Computed values

With AM05, we obtain for Re substituting for Si in FeSi2 (space group P4/mmm) (1 in 16) (remark: doubtful: it includes the strain energy of another functional's geometry) an energy of substitution of 2.15 eV.